At the GGA-PBEsol level, Cu_2 on F-terminated Si(100)-(2×1), one F per dimer atom (lowest form found, including any reaction with the surface) (remark: the same calculation in r2SCAN+rVV10 missed its lab check; an atom lies within the surface; it reacts with the surface, and a lower structure may well be missing) shows an energy per atom relative to the bulk metal of 1.35 eV and a per-atom atomization energy of the supported cluster, to free atoms and the bare surface of 2.73 eV.

At the rev-vdW-DF2 level, Rh3 on S-deficient monolayer MoS2 (freestanding, one S vacancy per 16 top S sites) (lowest form found, unreacted with the surface) (remark: the same calculation in r2SCAN+rVV10 missed its lab check) shows an energy per atom relative to the bulk metal of 1.49 eV and a per-atom atomization energy of the supported cluster, to free atoms and the bare surface of 4.63 eV.